| crystal | space group | case | theory | CBM effective mass [m_0] |
|---|---|---|---|---|
| rhombohedral In3Al4P3As4 | R3m | at 3 gigapascals | PBEsol | 0.35 |